| Crystal | Space group | Method | Mixing energy relative to Ag2CdGeTe4 and Ag2CdGeSe4 in the I-42m structure [meV per atom] |
|---|---|---|---|
| Ag2CdGeTeSe3 | Cm, #8 | PBE0 | 6.866 |